Calculated properties

Cu3TaSe2S2 (Cmm2, orthorhombic) / rSCAN (remark: doubtful: it includes the strain energy of another functional's geometry) / mixing energy relative to Cu3TaS4 and Cu3TaSe4 in the P-43m structure: -3.367 meV per atom
Cu3TaSeS3 (R3m, rhombohedral) / DFT (LDA) (remark: doubtful: it includes the strain energy of another functional's geometry) / mixing energy relative to Cu3TaS4 and Cu3TaSe4 in the P-43m structure: -3.408 meV per atom
Cu3TaSe3S (R3m) / PET-OMat-S+D3(BJ) (machine-learned potential) / mixing energy relative to Cu3TaS4 and Cu3TaSe4 in the P-43m structure: -2.946 meV per atom